DFT results

low-density amorphous InGaZnO₄ (5.24 g/cm³), Zn atom (bonded to 4 O; 2.97 Å from the defect) at an O vacancy holding two H (charge +2; as one H on metal and a hydroxyl; the missing O was bonded to 1 In, 1 Ga and 1 Zn; nearest metals Ga at 1.6 Å, Zn at 2.0 Å, Zn at 3.0 Å, In at 3.0 Å and In at 3.6 Å) by HSE06 on r²SCAN geometries (remark: such values missed their lab check; a learned potential made the glass) -> nuclear quadrupole coupling constant C_Q of ⁶⁷Zn 29.5 MHz